| formula | space group | method | result |
|---|---|---|---|
| Zr₇Hf₂ | #189 | DFT-r2SCAN | avg. Bader vol. (Hf) 28.1 Å3; avg. Bader vol. (Zr) 21.7 Å3 |
| AuIrSb₄ | #14 | DFT-r2SCAN | avg. Bader vol. (Ir) 22.3 Å3; avg. Bader vol. (Au) 23.9 Å3; avg. Bader vol. (Sb) 23.7 Å3 |
| SrSbO₂Br | #63 | DFT-r2SCAN | avg. Bader vol. (Sr) 17.9 Å3; avg. Bader vol. (Sb) 19.3 Å3; avg. Bader vol. (O) 14.4 Å3; avg. Bader vol. (Br) 34.6 Å3 |
| Pt₄NiLa₂As₃ | #115 | DFT-r2SCAN | avg. Bader vol. (La) 20.8 Å3; avg. Bader vol. (Ni) 13.0 Å3; avg. Bader vol. (Pt) 21.3 Å3; avg. Bader vol. (As) 17.1 Å3 |
| USrLi₂F₈ | #82 | r2SCAN+U | avg. Bader vol. (Li) 3.1 Å3; avg. Bader vol. (Sr) 15.9 Å3; avg. Bader vol. (U) 15.6 Å3; avg. Bader vol. (F) 15.1 Å3 |
| olivine-type Mg₂SiS₄ | - | DFT-r2SCAN | avg. Bader vol. (Mg) 5.8 Å3; avg. Bader vol. (Si) 5.7 Å3; avg. Bader vol. (S) 30.7 Å3 |
| C₁₂H₂₈N₄O₂P₂ | #2 | r2SCAN+rVV10 | avg. Bader vol. (C) 10.2 Å3; avg. Bader vol. (H) 6.6 Å3; avg. Bader vol. (P) 3.8 Å3; avg. Bader vol. (O) 17.9 Å3; avg. Bader vol. (N) 11.9 Å3 |
| Y2Ni2SiC | Immm | DFT-r2SCAN | avg. Bader vol. (Y) 15.8 Å3; avg. Bader vol. (Ni) 16.5 Å3; avg. Bader vol. (Si) 20.8 Å3; avg. Bader vol. (C) 14.1 Å3 |
| Pd₅Sc₂Ge | #55 | DFT-r2SCAN | avg. Bader vol. (Sc) 9.9 Å3; avg. Bader vol. (Pd) 18.3 Å3; avg. Bader vol. (Ge) 15.6 Å3 |
| Ta₂CrS₆ | #12 | r2SCAN+rVV10 | avg. Bader vol. (Cr) 12.9 Å3; avg. Bader vol. (Ta) 11.8 Å3; avg. Bader vol. (S) 23.4 Å3 |
| Sn₄Mn₄Pr₃ | #71 | DFT-r2SCAN | avg. Bader vol. (Pr) 22.8 Å3; avg. Bader vol. (Mn) 17.5 Å3; avg. Bader vol. (Sn) 31.8 Å3 |
| W₂V₂TaSi₁₀ | #139 | DFT-r2SCAN | avg. Bader vol. (Ta) 13.7 Å3; avg. Bader vol. (V) 9.8 Å3; avg. Bader vol. (W) 15.1 Å3; avg. Bader vol. (Si) 13.6 Å3 |
| ZrAt₂Cl | #63 | r2SCAN+rVV10 | avg. Bader vol. (Zr) 15.2 Å3; avg. Bader vol. (At) 49.9 Å3; avg. Bader vol. (Cl) 31.0 Å3 |
| Pd₄YAs₂ | #65 | DFT-r2SCAN | avg. Bader vol. (Y) 15.7 Å3; avg. Bader vol. (Pd) 18.0 Å3; avg. Bader vol. (As) 17.6 Å3 |
| Ga₃Mg₉Ca | #12 | DFT-r2SCAN | avg. Bader vol. (Ca) 17.0 Å3; avg. Bader vol. (Mg) 12.4 Å3; avg. Bader vol. (Ga) 48.7 Å3 |
| Al₂MnV | #216 | DFT-r2SCAN | avg. Bader vol. (V) 13.1 Å3; avg. Bader vol. (Mn) 16.2 Å3; avg. Bader vol. (Al) 13.1 Å3 |
| Pd₁₄CrNb | #123 | DFT-r2SCAN | avg. Bader vol. (Nb) 12.3 Å3; avg. Bader vol. (Cr) 10.5 Å3; avg. Bader vol. (Pd) 15.5 Å3 |
| AlFeCuO₄ | #20 | r2SCAN+U | avg. Bader vol. (Cu) 8.6 Å3; avg. Bader vol. (Fe) 7.3 Å3; avg. Bader vol. (Al) 3.7 Å3; avg. Bader vol. (O) 12.7 Å3 |
| Sc4RhPdCu2 | R-3m | DFT-r2SCAN | avg. Bader vol. (Sc) 11.0 Å3; avg. Bader vol. (Rh) 26.5 Å3; avg. Bader vol. (Pd) 26.2 Å3; avg. Bader vol. (Cu) 20.2 Å3 |
| VW2Mo | Fm-3m | DFT-r2SCAN | avg. Bader vol. (V) 10.1 Å3; avg. Bader vol. (W) 17.6 Å3; avg. Bader vol. (Mo) 15.2 Å3 |
| Sr13Si14O | C2/m | DFT-r2SCAN | avg. Bader vol. (Sr) 20.8 Å3; avg. Bader vol. (Si) 32.1 Å3; avg. Bader vol. (O) 16.2 Å3 |
| Au₂Se₆As₂F₁₂ | #2 | r2SCAN+rVV10 | avg. Bader vol. (Au) 26.4 Å3; avg. Bader vol. (As) 5.0 Å3; avg. Bader vol. (Se) 23.2 Å3; avg. Bader vol. (F) 14.0 Å3 |
| BiCa₄AsI₂ | #10 | r2SCAN+rVV10 | avg. Bader vol. (Ca) 15.5 Å3; avg. Bader vol. (Bi) 52.8 Å3; avg. Bader vol. (As) 45.1 Å3; avg. Bader vol. (I) 51.2 Å3 |
| Ga2GeO5 | Pnnm | DFT-r2SCAN | avg. Bader vol. (Ga) 7.6 Å3; avg. Bader vol. (Ge) 7.6 Å3; avg. Bader vol. (O) 14.3 Å3 |